DFT results

compound  space group  case  theory  remark  isotropic hyperfine coupling constant of ¹⁷⁷Hf [MHz]  axial part (A∥ − A_iso)/2 of the ¹⁷⁷Hf hyperfine tensor [MHz]
monoclinic HfO2  P21/c, No. 14  V(O)-Lu(Hf), charge 0, spin 1/2, on the O site with 3 Hf at a mean 2.08 Å, about C1 symmetry, nucleus: Hf with 6 O at 2.03 to 2.22 Å, with the most spin  DD-PBE0 on HSE06 geometries  hardly checked against measurements for such a metal; the orbital term is left out, and may be large; the isotropic part lacks core polarization  172  14.0
HfZrO4  Pc, No. 7  Y(Zr)-Ga(Hf), polar orthorhombic phase, Hf and Zr in alternate (001) planes, charge -1, spin 1/2, about C1 symmetry, nucleus: Hf with 7 O at 2.03 to 2.28 Å, 4.58 Å from the atom with the most spin  DD-PBE0 on HSE06 geometries  this charge is never the stable one; the isotropic part lacks core polarization  4.08  1.15